Calculated properties

| crystal | case | theory | remark | result |
|---|---|---|---|---|
| surface reaction CCO_ads → C2_ads + O_ads on single-crystal Ru(10-15) | - | RPBE//rev-vdW-DF2 | not checked against measurements | ΔE<sub>rxn</sub> (species adsorbed separately) -0.85 eV |
| Cu (111), bare | reaction SiH2I2 → SiH2I* + I* at a full inhibitor layer of butanethiol (bound by BuSH → C4H9S* + ½ H2; 6.1 per nm²), 1.48 nm² surface unit cell | optB88-vdW//r2SCAN+rVV10 | not checked against measurements; other bonds change too; the inhibitors move aside, over an unknown barrier | E(adsorbed products) − E(separated reactants) 2.02 eV |
| HI* → H* + I* on Al-terminated θ-CuAl<sub>2</sub>(001) | - | RPBE//rev-vdW-DF2 | not checked against measurements | ΔE<sub>rxn</sub> (species adsorbed separately) -1.38 eV |
| bare Mo(110) | reaction thiophene → C4H4S* (with its ring open), 1.12 nm² cell | optB88-vdW//r2SCAN+rVV10 | not checked against measurements | E(adsorbed products) − E(separated reactants) -3.93 eV |